DFT results

formula  space group  theory  ρ × λ (worst axis) [×10⁻¹⁶ Ω m²]
Ca2Co6P5 (calcium cobalt phosphide)  I4/mmm, no. 139  r²SCAN  43.4